Computed values

surface reaction CNH$_{2}$(a) → CNH(a) + H(a) on the Si termination of TiSi(210) (unit cell axes b < c < a)
functional: harmonic transition-state theory on r2SCAN+rVV10//rev-vdW-DF2
remark: the same calculation in rev-vdW-DF2 missed its lab check on barriers
log10 k$_{fwd}$ (s⁻¹) at 200 °C: 2.6
log10 k$_{fwd}$ (s⁻¹) at 300 °C: 4.5
log10 k$_{fwd}$ (s⁻¹) at 400 °C: 5.9
log10 of the reverse rate coefficient in s⁻¹ per surface site at 300 °C, for unit coverages of the reacting species: 6.4

the reaction SiFI3* → SiI3* + F* on Si-terminated C49-TiSi2(021) (axes a < c < b)
functional: harmonic transition-state theory on r2SCAN+rVV10//rev-vdW-DF2
remark: the same calculation in rev-vdW-DF2 missed its lab check on barriers; the path may rise further; only an estimate, as no saddle converged
log10 k$_{fwd}$ (s⁻¹) at 200 °C: 11.6
log10 k$_{fwd}$ (s⁻¹) at 300 °C: 11.8
log10 k$_{fwd}$ (s⁻¹) at 400 °C: 12.0
log10 of the reactive sticking coefficient at 300 °C: -1.0

Al(CH$_{3}$)ClF(ads) → Al(CH$_{3}$)Cl(ads) + F(ads) on Al-terminated Al$_{3}$Ti(110)
functional: harmonic transition-state theory on RPBE//rev-vdW-DF2
log10 k$_{fwd}$ (s⁻¹) at 200 °C: 7.2
log10 k$_{fwd}$ (s⁻¹) at 300 °C: 8.2
log10 k$_{fwd}$ (s⁻¹) at 400 °C: 8.9
log10 of the reverse rate coefficient in s⁻¹ per surface site at 300 °C, for unit coverages of the reacting species: 11.2
log10 of the reactive sticking coefficient at 300 °C: -0.5

splitting of an adsorbed C$_{2}$H$_{4}$ molecule into 2 CH$_{2}$ adspecies on Ru(0001)
functional: harmonic transition-state theory on RPBE//rev-vdW-DF2
log10 k$_{fwd}$ (s⁻¹) at 200 °C: 3.1
log10 k$_{fwd}$ (s⁻¹) at 300 °C: 4.9
log10 k$_{fwd}$ (s⁻¹) at 400 °C: 6.2
log10 of the reverse rate coefficient in s⁻¹ per surface site at 300 °C, for unit coverages of the reacting species: 3.2
log10 of the reactive sticking coefficient at 300 °C: -7.3